First-principles data

- Ir2As2TeSe in P21, monoclinic: TPSS (remark: doubtful: it includes the strain energy of another functional's geometry) energy of mixing from IrAsTe and IrAsSe in the P213 structure 23.86 meV/atom